First-principles data

TASK on r2SCAN geometries gives In2O3:Nb (Ia-3, [Nb] = 4.8×10²⁰ cm⁻³, 1.56% of In sites) (charge-neutral periodic doping, site bonded to 6 oxygen atoms, cell fixed to the undoped r2SCAN lattice, dopant site symmetry 2, no spin-orbit interaction) (remark: not checked against measurements) a shift of the valence band edge on doping (aligned at the host's cores) of -0.037 eV, a spectral weight kept by the valence band edge of 92 %, a share of the valence band edge on Nb of 0.0 %, a shift of the conduction band edge on doping (aligned at the host's cores) of -0.036 eV, a spectral weight kept by the conduction band edge of 99 % and a share of the conduction band edge on Nb of 0.3 %. transition-state theory with Eckart tunneling on ωB97M-V//ωB97X-D3(BJ) (ωB97X-V for some structures) predicts that gas-phase silyl group transfer between MoI4 and SiH2Cl2 producing Mo(SiHCl2)I3 and HI (remark: not checked against measurements) has a log10 of the rate constant in cm³ molecule⁻¹ s⁻¹ (100 °C, high-pressure limit) of -31.2, a log10 of the rate constant in cm³ molecule⁻¹ s⁻¹ (200 °C, high-pressure limit) of -27.6, a log10 of the rate constant in cm³ molecule⁻¹ s⁻¹ (300 °C, high-pressure limit) of -25.3 and a log10 of the rate constant in cm³ molecule⁻¹ s⁻¹ (400 °C, high-pressure limit) of -23.6. ωB97M-V/C-PCM//B3LYP-D4 gives the aqueous oxidation of the Si-P bond of SiH2(OH)-PH2 (a cluster model of phosphorus-doped silicon) by H2SO5 (stepwise oxidation by 1 molar preassociated etchant with 3 added explicit waters) (remark: this method missed its lab check; B3LYP-D4 and ωB97M-V disagree, so the saddle may be misplaced) a Gibbs energy barrier at 25 °C (largest rise from the reactants or any minimum reached first) of 88.0 kJ/mol and a log10 of the Eyring rate per bond in s⁻¹ (25 °C, 1 mol/L of preassociated etchant) of -2.6. DFT-HSE06 gives Hf on Y's site next to a vacancy of O in cubic Y2O3 (Ia-3) (in its lowest form at each charge) (remark: not checked against measurements) a relaxation volume (charge 0) of -4.6 Å³. DD-PBE0 on HSE06 geometries gives a Sc atom occupying a Hf lattice site neighboring a Si atom occupying a Hf lattice site in baddeleyite-type hafnium(IV) oxide (charge -2, spin 1/2, about C1 symmetry, nucleus: O with 3 Hf at 2.06 to 2.15 Å, 2.78 Å from the atom with the most spin) an isotropic ¹⁷O hyperfine coupling a of -28.4 MHz, an axial ¹⁷O hyperfine coupling b (A∥ = a + 2b) of -2.78 MHz, a quadrupole coupling eQVzz/h of ¹⁷O of -0.78 MHz and a net spin on the atom (in its Voronoi cell) of 0.035 electrons. DFT-HSE06 gives an Al atom occupying a Zr lattice site neighboring an Y atom occupying a Hf lattice site in HfZrO4 (hafnium zirconate) (Pc) (polar orthorhombic phase, Hf and Zr in alternate (001) planes, charge -1, spin 1/2, about C1 symmetry, nucleus: Y with 7 O at 2.14 to 2.43 Å, part of the defect, 2.43 Å from the atom with the most spin) (remark: this charge is never the stable one; the isotropic part lacks core polarization) an isotropic ⁸⁹Y hyperfine coupling a of 1.15 MHz and an axial ⁸⁹Y hyperfine coupling b (A∥ = a + 2b) of -0.50 MHz. HSE06 on r2SCAN geometries gives an O atom (bonded to 2 Ga and 1 Zn; 2.84 Å from the defect) at interstitial H (charge +1; as a hydroxyl; nearest metals Ga at 2.5 Å, Zn at 2.6 Å, Ga at 2.7 Å, In at 2.7 Å and In at 2.8 Å) in amorphous InGaZnO_x (In/Ga/Zn molar ratio 1/1/2) (remark: such values missed their lab check; a learned potential made the glass; includes a lasting rearrangement of the glass) a quadrupole coupling C_Q of ¹⁷O of 5.32 MHz. ωB97X-D3(BJ) gives the transition state of the gas-phase silylation MoF5 + SiH2Cl2 → Mo(SiHCl2)F4 + HF (doublet path) a net spin population on the first reactant's atoms of 1.03.